DFT results

Calculations on hole-type charge carriers in Y3AsO7 [No. 63] with r2SCAN with spin–orbit coupling yield a Seebeck coefficient at 900 K (doping 1e+18 per cm³) of 725 μV/K, a Seebeck coefficient at 900 K (doping 1e+19 per cm³) of 527 μV/K, a Seebeck coefficient at 900 K (doping 1e+20 per cm³) of 331 μV/K and a Seebeck coefficient at 900 K (doping 1e+21 per cm³) of 151 μV/K. Calculations on hole-type charge carriers in magnesium molybdate [No. 141] with r2SCAN with spin–orbit coupling yield a Seebeck coefficient at 900 K (doping 1e+18 per cm³) of 899 μV/K, a Seebeck coefficient at 900 K (doping 1e+19 per cm³) of 700 μV/K, a Seebeck coefficient at 900 K (doping 1e+20 per cm³) of 502 μV/K and a Seebeck coefficient at 900 K (doping 1e+21 per cm³) of 304 μV/K. Calculations on electrons as charge carriers in YAg3P2S8 [No. 15] with HSE06 with spin–orbit coupling yield a Seebeck coefficient at 900 K (doping 1e+18 per cm³) of -700 μV/K, a Seebeck coefficient at 900 K (doping 1e+19 per cm³) of -502 μV/K, a Seebeck coefficient at 900 K (doping 1e+20 per cm³) of -305 μV/K and a Seebeck coefficient at 900 K (doping 1e+21 per cm³) of -114 μV/K. With HSE06 with spin–orbit coupling, we obtain for electrons as charge carriers in RbSc(SO4)2 [No. 164] a Seebeck coefficient at 900 K (doping 1e+18 per cm³) of -707 μV/K, a Seebeck coefficient at 900 K (doping 1e+19 per cm³) of -509 μV/K, a Seebeck coefficient at 900 K (doping 1e+20 per cm³) of -313 μV/K and a Seebeck coefficient at 900 K (doping 1e+21 per cm³) of -147 μV/K. Calculations on hole-type charge carriers in Au3SnP7 [No. 11] with r2SCAN with spin–orbit coupling (remark: The undoped crystal's own electrons and holes change the coefficient by 10 μV/K or more up to 10¹⁹ per cm³ at 300 K, up to 10²⁰ at 600 K and up to 10²⁰ at 900 K, and the second set's often at heavier doping and lower temperature too. Those values, of which some even have their sign reversed, hang on the gap, and on giving electrons and holes the same relaxation time. r2SCAN usually makes a gap too narrow. HSE06 gives these bands a gap of 0.47 eV) yield a Seebeck coefficient at 900 K (doping 1e+18 per cm³) of -18 μV/K, a Seebeck coefficient at 900 K (doping 1e+19 per cm³) of 8 μV/K, a Seebeck coefficient at 900 K (doping 1e+20 per cm³) of 154 μV/K and a Seebeck coefficient at 900 K (doping 1e+21 per cm³) of 70 μV/K. Calculations on electrons as charge carriers in Hg2As3Br [No. 15] with r2SCAN with spin–orbit coupling yield a Seebeck coefficient at 900 K (doping 1e+18 per cm³) of -621 μV/K, a Seebeck coefficient at 900 K (doping 1e+19 per cm³) of -432 μV/K, a Seebeck coefficient at 900 K (doping 1e+20 per cm³) of -241 μV/K and a Seebeck coefficient at 900 K (doping 1e+21 per cm³) of -84 μV/K. With r2SCAN with spin–orbit coupling, we obtain for hole-type charge carriers in filled skutterudite ThFe4P12 (remark: The undoped crystal's own electrons and holes change the coefficient by 10 μV/K or more up to 10¹⁸ per cm³ at 900 K, and the second set's often at heavier doping and lower temperature too. Those values hang on the gap, and on giving electrons and holes the same relaxation time. r2SCAN usually makes a gap too narrow. HSE06 gives these bands a gap of 1.05 eV) a Seebeck coefficient at 900 K (doping 1e+18 per cm³) of 324 μV/K, a Seebeck coefficient at 900 K (doping 1e+19 per cm³) of 316 μV/K, a Seebeck coefficient at 900 K (doping 1e+20 per cm³) of 163 μV/K and a Seebeck coefficient at 900 K (doping 1e+21 per cm³) of 79 μV/K. With HSE06 with spin–orbit coupling, we obtain for electrons in beta-BiB3O6 [P21/c] (remark: The electrons are so heavy that they may hop rather than move in bands, which the calculation assumes) a Seebeck coefficient at 900 K (doping 1e+18 per cm³) of -792 μV/K, a Seebeck coefficient at 900 K (doping 1e+19 per cm³) of -594 μV/K, a Seebeck coefficient at 900 K (doping 1e+20 per cm³) of -395 μV/K and a Seebeck coefficient at 900 K (doping 1e+21 per cm³) of -190 μV/K. With HSE06 with spin–orbit coupling, we obtain for hole-type charge carriers in Li5GaS4 [No. 11] a Seebeck coefficient at 900 K (doping 1e+18 per cm³) of 680 μV/K, a Seebeck coefficient at 900 K (doping 1e+19 per cm³) of 482 μV/K, a Seebeck coefficient at 900 K (doping 1e+20 per cm³) of 290 μV/K and a Seebeck coefficient at 900 K (doping 1e+21 per cm³) of 134 μV/K. With r2SCAN with spin–orbit coupling, we obtain for hole-type charge carriers in praseodymium oxysulfide [No. 164] a Seebeck coefficient at 900 K (doping 1e+18 per cm³) of 744 μV/K, a Seebeck coefficient at 900 K (doping 1e+19 per cm³) of 546 μV/K, a Seebeck coefficient at 900 K (doping 1e+20 per cm³) of 350 μV/K and a Seebeck coefficient at 900 K (doping 1e+21 per cm³) of 169 μV/K. Calculations on electrons as charge carriers in Li2CaTa2O7 [No. 63] with r2SCAN with spin–orbit coupling yield a Seebeck coefficient at 900 K (doping 1e+18 per cm³) of -645 μV/K, a Seebeck coefficient at 900 K (doping 1e+19 per cm³) of -447 μV/K, a Seebeck coefficient at 900 K (doping 1e+20 per cm³) of -250 μV/K and a Seebeck coefficient at 900 K (doping 1e+21 per cm³) of -72 μV/K. With r2SCAN with spin–orbit coupling, we obtain for electrons as charge carriers in PrAlH6 [No. 166] a Seebeck coefficient at 900 K (doping 1e+18 per cm³) of -654 μV/K, a Seebeck coefficient at 900 K (doping 1e+19 per cm³) of -458 μV/K, a Seebeck coefficient at 900 K (doping 1e+20 per cm³) of -273 μV/K and a Seebeck coefficient at 900 K (doping 1e+21 per cm³) of -122 μV/K. With HSE06 with spin–orbit coupling, we obtain for electrons as charge carriers in Hg2CdTe3 [No. 9] a Seebeck coefficient at 900 K (doping 1e+18 per cm³) of -118 μV/K and a Seebeck coefficient at 900 K (doping 1e+19 per cm³) of -103 μV/K. Calculations on hole-type charge carriers in 2H-molybdenum ditelluride [No. 194] with HSE06 with spin–orbit coupling yield a Seebeck coefficient at 900 K (doping 1e+18 per cm³) of 556 μV/K, a Seebeck coefficient at 900 K (doping 1e+19 per cm³) of 520 μV/K, a Seebeck coefficient at 900 K (doping 1e+20 per cm³) of 325 μV/K and a Seebeck coefficient at 900 K (doping 1e+21 per cm³) of 147 μV/K. With r2SCAN with spin–orbit coupling, we obtain for electrons as charge carriers in Tl3SbS4 [No. 2] a Seebeck coefficient at 900 K (doping 1e+18 per cm³) of -608 μV/K, a Seebeck coefficient at 900 K (doping 1e+19 per cm³) of -411 μV/K, a Seebeck coefficient at 900 K (doping 1e+20 per cm³) of -225 μV/K and a Seebeck coefficient at 900 K (doping 1e+21 per cm³) of -82 μV/K. With r2SCAN with spin–orbit coupling, we obtain for hole-type charge carriers in niobium oxytribromide [No. 113] a Seebeck coefficient at 900 K (doping 1e+18 per cm³) of 779 μV/K, a Seebeck coefficient at 900 K (doping 1e+19 per cm³) of 581 μV/K, a Seebeck coefficient at 900 K (doping 1e+20 per cm³) of 382 μV/K and a Seebeck coefficient at 900 K (doping 1e+21 per cm³) of 188 μV/K.